We ran r²SCAN+rVV10 on P63mc GaN(10-10) on P63mc AlN(10-10) and found that its W_sep is 4.93 J m-2, its shortest film–substrate distance is 1.87 Å and its interfacial dipole is 0.473 eV.